Simulation summary

formula & symmetry & case & method & remark & result \\
\hline
Sn₄Se₅ & #87 & - & r2SCAN & - & computed band gap Eg 0.0 eV \\
Sr₃Au₂Ga₄ & #12 & (010)-oriented surface, 6.7 Å thick film & r2SCAN & - & mean NN distance 2.770 angstrom; film thickness t from the outermost nuclear positions 5.918 angstrom; minimum distance between any two atoms 2.431 angstrom \\
CsRhSe₂ & #164 & - & SevenNet-0 (machine-learned potential) & - & E_form -0.7 eV per atom \\
GaAlSb2 & Pmn21 & - & HSE06 & - & average volume per atom 29 A^3/atom \\
Ge₄S₂SeTe & #11 & (010)-oriented surface, 3.9 Å thick film & WC & doubtful: it includes the strain energy of another functional's geometry & γ_surf 0.2 J/m2 \\
Mg₃Al₂Cd₁₆Te₂₁ & #8 & near configuration & r²SCAN+SOC & doubtful: it includes the strain energy of another functional's geometry & pair interaction energy (negative = attractive) -0.183 eV \\
TiNi₃Zn₂ & #164 & (101̄0)-oriented surface, 3.5 Å thick film & HISS & - & density of electronic states g(E) within roughly 0.2 eV on either side of the Fermi level 0.272 states/eV per atom \\
Sc6As2S & C2/m & (010) surface, 3.7 Å film & r2SCAN & - & density of electronic states g(E) within roughly 0.2 eV on either side of the Fermi level 1.138 states/eV per atom \\
Cu2Ga2Se3Te & C2 & - & PBEsol & - & E_form -0.4 eV per atom \\
Mg₂Pd₅Al & #55 & (100)-oriented surface, 13.5 Å thick film & optB88-vdW & doubtful: it includes the strain energy of another functional's geometry & γ_surf 1.7 J/m2 \\
CrMnSb₂O₈ & #65 & (010)-oriented surface, 9.9 Å thick film & HSE06 & not the ground state & E_vac − E_CBM 5.5 eV \\
CaBe2P2 & P-3m1 & (10-11) surface, 8.7 Å film & PBEsol & - & computed Eg (direct) 1.014 eV \\
SrRh₂Zn₂ & #139 & (100)-oriented surface, 8.5 Å thick film & HSE06 & - & computed band gap Eg 0.0 eV \\
TiPdSi & #189 & (101̄0)-oriented surface, 14.7 Å thick film & PBEsol & - & γ_surf 2.3 J/m2 \\
Ti3Ru & P4/mmm & Hf substituting for Ti (14-fold site), 1 in 24 & r2SCAN & - & density of electronic states g(E) within roughly 0.4 eV on either side of the Fermi level 1.086 states/eV per atom \\
Ga₃AsSb₂ & #25 & neutral v_{As}, 24-atom simulation cell & r2SCAN & - & maximum atomic displacement in the host lattice 2.630 angstrom \\
Ba₂MgAu & - & (110) film, thickness ≈ 8 Å, indices referred to the ordered cell, Ag substituted for the outermost Au & HSE03 & - & density of electronic states g(E) within roughly 0.2 eV on either side of the Fermi level 1.033 states/eV per atom \\
PbSn3Te2Se2 & Cmmm & - & WC & - & bulk elastic modulus 52 GPa \\
ordered CdS₀.₇₅Te₀.₂₅ & #6 & - & DD-RSH-CAM & - & computed maximum gap around the Fermi energy 1.590 eV; computed energy of the lowest unoccupied state relative to the highest occupied state 1.590 eV \\
Y₄Os₂Ni₂SiGe₇ & #8 & - & HSE06 & doubtful: this method may have relaxed the cell to another structure than the given one & density of electronic states g(E) within roughly 0.4 eV on either side of the Fermi level 0.361 states/eV per atom \\
Hf₃Ta₂NbC₆ & #156 & vanadium dopant on a Ta site (site 1 of 2), 1 out of 6 & OFR2 & doubtful: it includes the strain energy of another functional's geometry & substitution energy E_sub 0.7 eV \\
Ca₂Mg₆Y & #191 & - & PBEsol & - & density of electronic states g(E) within roughly 0.4 eV on either side of the Fermi level 0.834 states/eV per atom \\
Ni₃AuSb₈ & #148 & (0001)-oriented surface, 3.6 Å thick film & HSE06 & - & work function φ 4.3 eV \\
Fe2Ir3Zn & P4/mmm & - & PBEsol & - & lattice constant a 2.678 angstrom; length of lattice vector c 10.71 angstrom; density 16.28 g/cm3; mean NN distance 2.561 angstrom; minimum distance between any two atoms 2.523 angstrom \\
Mg₅AgIn₄ & #123 & (110)-oriented surface, 9.2 Å thick film & HSEsol & doubtful: the run may have ended in a false, metastable or unconverged electronic or spin state & density of electronic states g(E) within roughly 0.2 eV on either side of the Fermi level 0.353 states/eV per atom \\
K₄ZnCdPbSn & #8 & - & HSE12s & - & computed band gap Eg 0.3 eV \\
V₂Mo & - & (110) film, t ≈ 11 Å, outermost V atoms replaced with Ge & r2SCAN & - & density of electronic states g(E) within roughly 0.2 eV on either side of the Fermi level 0.677 states/eV per atom \\
MgMnPt₂ & #123 & Fe_{Mn}, 1 out of 8 & PBEsol+DMFT & not the ground state & largest long-lived d-shell local moment in the paramagnetic state 3.937 Bohr magnetons; instantaneous d-shell moment (maximum over sites) 4.031 Bohr magnetons \\
Mn3WO6 & R3 & neutral O vacancy (site 2 of 2), 40-atom cell, from the pure elements & r2SCAN & - & energy of formation 5.2 eV \\
Sr₂Pt₄Si₃ & #119 & (100)-oriented surface, 8.3 Å thick film & PBEsol & - & γ_surf 1.2 J/m2 \\
Pd₃AgCu₂ & #164 & (101̄0)-oriented surface, 9.4 Å thick film & r2SCAN & doubtful & work function φ 4.8 eV \\
Rh₂NiGa₃ & #123 & (101)-oriented surface, 11.3 Å thick film & SG4 & doubtful: it includes the strain energy of another functional's geometry & γ_surf 2.1 J/m2 \\